Calculated properties

At the rev-vdW-DF2//r2SCAN+rVV10 level, the etch reaction 1/2 Al2O3(s) + 3 HCl(g) + 2 THF(g) → AlCl3(THF)2(g) + 1.5 H2O(g) of Al₂O₃ bulk phase (R-3c) (remark: only r2SCAN+rVV10 has a lab check's verdict) shows an overall reaction energy, normalised to the number of atoms removed of -0.74 eV.
According to r2SCAN+rVV10, the reaction Hf* + 4 F* + 4 HCl(g) → Hf vacancy + HfCl4(g) + 4 HF(g) at a top Hf atom (originally bonded to 6 F; already out on the surface, 6.3 Å from its lattice site) on fluorinated monoclinic HfO2(-111), with 18.3 F per nm² (in a rebuilt form of the surface, 1.31 nm² cell) (remark: this method missed its lab check on which materials etch; the surface has many rebuilt forms, and lower ones may exist; the surface is metastable, as it has a lower form) has an overall reaction energy, normalised to the number of atoms removed of 3.36 eV.
At the r2SCAN+rVV10 level, the reaction Y* + 3 F* + 2 HCOOH(g) → Y vacancy + YF(HCOO)2(g) + 2 HF(g) at a top Y atom (originally bonded to 3 O and 3 F) on fluorinated bixbyite Y2O3(111), with 3.1 F per nm² (1.94 nm² cell) (remark: this method missed its lab check on which materials etch) shows an overall reaction energy, normalised to the number of atoms removed of 8.13 eV.
At the HSE06-D3(BJ)//r2SCAN+rVV10 level, the etch reaction CoF2(s) + Hacac(g) → CoF(acac)(g) + HF(g) of CoF₂ bulk phase (P42/mnm) (remark: only r2SCAN+rVV10 has a lab check's verdict) shows an overall reaction energy, normalised to the number of atoms removed of 2.25 eV.
According to RPBE//r2SCAN+rVV10, the etch reaction ZrF4(s) + 3 Hdmae(g) → ZrF(dmae)3(g) + 3 HF(g) (dmae = 2-dimethylaminoethoxide) of ZrF₄ bulk phase (C2/c) (remark: only r2SCAN+rVV10 has a lab check's verdict) has an overall reaction energy, normalised to the number of atoms removed of 2.17 eV.
According to ωB97M-V//r2SCAN+rVV10, the reaction Ca* + 2 F* + HI(g) → Ca vacancy + CaFI(g) + HF(g) at a top Ca atom (originally bonded to 7 F) on CaF₂ (111) (periodic surface cell, 1.52 nm² in area) (remark: r2SCAN+rVV10 missed its lab check on which materials etch) has an overall reaction energy, normalised to the number of atoms removed of 6.22 eV.
At the RPBE//r2SCAN+rVV10 level, the etch reaction MnCl2(s) + 2 HBr(g) → MnBr2(g) + 2 HCl(g) of bulk MnCl2 (R-3m) (remark: only r2SCAN+rVV10 has a lab check's verdict) shows an overall reaction energy, normalised to the number of atoms removed of 0.66 eV.